DFT results

With PET-MAD-S 1.6 (machine-learned potential), we obtain for monoclinic In3AsS3 in P21/m (remark: without LO-TO splitting) a highest Γ-point phonon frequency of 337 1/cm.
Calculations on orthorhombic RbGaTe2 in Ama2 with PET-MAD-S 1.6 (machine-learned potential) (remark: without LO-TO splitting) yield a highest Γ-point phonon frequency of 240 1/cm.
Calculations on dhcp Al in P63/mmc (+2.25% biaxial strain in the (0001) plane) with LDA (remark: without LO-TO splitting) yield a highest Γ-point phonon frequency of 328 1/cm.
Calculations on trigonal Ga4AlBP6 in P3m1 with GFN1-xTB (tight binding) (remark: without LO-TO splitting) yield a highest Γ-point phonon frequency of 645 1/cm.
With r2SCAN, we obtain for monoclinic Cd2Ge3 in C2/m (remark: without LO-TO splitting) a highest Γ-point phonon frequency of 196 1/cm.
With SevenNet-l3i5 (machine-learned potential), we obtain for rhombohedral AgCuF6 in R-3 (remark: without LO-TO splitting) a highest Γ-point phonon frequency of 476 1/cm.
Calculations on orthorhombic MgHg2Pb2Te5 in Imm2 with SevenNet-0+D3(BJ) (machine-learned potential) (remark: without LO-TO splitting) yield a highest Γ-point phonon frequency of 242 1/cm.
Calculations on rhombohedral dicalcium nitride in R-3m with rVV10 (remark: without LO-TO splitting) yield a highest Γ-point phonon frequency of 398 1/cm.
Calculations on tetragonal LiNaAl2Se4 in I-42m with r2SCAN (remark: without LO-TO splitting) yield a highest Γ-point phonon frequency of 418 1/cm.
With MACE-MPA-0 (machine-learned potential), we obtain for tetragonal BaMn2Al2 in I4/mmm (remark: doubtful: it relaxed to a cell whose proportions differ from the given one's by over 8%; without LO-TO splitting) a highest Γ-point phonon frequency of 268 1/cm.
With r2SCAN, we obtain for orthorhombic Ag2PdO2 in Immm (+1% biaxial strain parallel to (010)) (remark: without LO-TO splitting) a highest Γ-point phonon frequency of 472 1/cm.
With rVV10, we obtain for rhombohedral Hf3Fe4Sn in R-3m (remark: without LO-TO splitting) a highest Γ-point phonon frequency of 248 1/cm.
Calculations on tetragonal copper(I) tetrabromoaluminate in I-4 with AM05 (remark: without LO-TO splitting) yield a highest Γ-point phonon frequency of 383 1/cm.
Calculations on tetragonal lutetium niobate in I41/amd with PBEsol (remark: without LO-TO splitting) yield a highest Γ-point phonon frequency of 908 1/cm.
Calculations on Mg2Hg2STe3 in P3m1 with PBEsol (remark: without LO-TO splitting) yield a highest Γ-point phonon frequency of 349 1/cm.
Calculations on trigonal Pt2PdNi3 in P3m1 with PBEsol (remark: without LO-TO splitting) yield a highest Γ-point phonon frequency of 282 1/cm.